At the PBE0-D3(BJ) level, the gas-phase reaction LaCl2(NMe2) → LaCl2 + NMe2 shows a R(La-N_LG) in the reactant, LG = leaving group of 2.192 angstrom, a total WMBO to the leaving ligand of 1.12, a relaxed stretching force constant of the bond being broken of 224 N/m, a Σq_Bader over the atoms of the leaving ligand, reactant state of -0.56 e and a vertical electronic dissociation energy (unrelaxed fragments) of 372 kJ mol⁻¹.